Q: What does DFT (LDA) give for Mn6GaSn2Si3 in Cmmm, orthorhombic (16 GPa)?
A: The net magnetic moment μ is 0.06 μB per atom.

Q: What does OFR2 give for CoPdPt2N in P4/mmm, tetragonal (lattice fixed to that of CoPdNi2N)?
A: The net magnetic moment μ is 0.35 μB per atom.

Q: What does SCAN+rVV10 give for Zn3CoN in P4/mmm, tetragonal ([001] axis strained uniaxially by -1%)?
A: The net magnetic moment μ is 0.17 μB per atom.

Q: What does DFT-HSE06 give for NbRhCo2Ni2 in Imm2, orthorhombic (remark: doubtful: the run may have ended in a false, metastable or unconverged electronic or spin state)?
A: The net magnetic moment μ is 0.94 μB per atom.

Q: What does MGGAC give for Nd2Ni2GeSi in P-6m2, hexagonal?
A: The net magnetic moment μ is 0.90 μB per atom.

Q: What does DFT-PBEsol give for Ba2MnTeO6 in Fm-3m, cubic (remark: not the ground state)?
A: The net magnetic moment μ is 0.50 μB per atom.

Task: estimate the DFT-PBEsol result for HfRuCoZn in F-43m, cubic (lattice fixed to that of HfRuCoAl).
Answer: net magnetic moment μ 0.00 μB per atom

Q: What does DFT-r2SCAN give for TiHg in P4/mmm?
A: The net magnetic moment μ is 0.55 μB per atom.

Task: estimate the PBEsol+SOC result for MoCdInF6 in P312, trigonal.
Answer: net magnetic moment μ 0.33 μB per atom

Q: What does WC give for BaSrFe2C6 in Fm-3m, cubic?
A: The net magnetic moment μ is 0.47 μB per atom.

Task: estimate the r2SCAN+rVV10 result for Fe5Ni3 in R32, rhombohedral.
Answer: net magnetic moment μ 2.08 μB per atom
Measurements on Fe0.625Ni0.375 (alloy) find a saturation moment per atom of 1.914 μB (2 K, mean moment, mainly fcc).

Q: What does HSE06+D3(BJ) give for TiVI6 in P-31m (on the lattice of ZrVI6)?
A: The net magnetic moment μ is 0.38 μB per atom.

Q: What does r2SCAN+SOC give for Ni2RhAl in P4/mmm (on the lattice of Pt2RhAl)?
A: The net magnetic moment μ is 0.38 μB per atom.

Q: What does DFT-HSE06 give for VZn3 in P63/mmc, hexagonal?
A: The net magnetic moment μ is 0.34 μB per atom.

Task: estimate the r2SCAN+rVV10 result for MnGe in P6/mmm.
Answer: net magnetic moment μ 1.10 μB per atom
As measured, MnGe (B20, P213) has a saturation moment per atom of 0.95 μB (in a saturating field, 5 K, approximate; field-induced technical saturation above about 13 T, helimagnet, magnetization curves).

Q: What does DFT-r2SCAN give for Sr3NiO4 in R-3c, rhombohedral?
A: The net magnetic moment μ is 0.25 μB per atom.